First-principles data

Calculations on ordered Mo0.5W0.5 (P4/mmm) (m/n superlattice, m = 3, n = 3) with OFR2 yield a density of electronic states g(E) within roughly 0.4 eV on either side of the Fermi level of 0.564 states/eV per atom. Calculations on Sr2Ag4ZnGe3 (P-4m2) with r²SCAN yield a density of electronic states g(E) within roughly 0.4 eV on either side of the Fermi level of 0.417 states/eV per atom. Calculations on ordered ZnSe0.5S0.5 (P4/mmm) (m/n superlattice, m = 1, n = 1) with r²SCAN yield a density of electronic states g(E) within roughly 0.4 eV on either side of the Fermi level of 0.255 states/eV per atom. Calculations on Nb2LaSi2C (P4/mmm) with HSE06 yield a density of electronic states g(E) within roughly 0.4 eV on either side of the Fermi level of 0.412 states/eV per atom.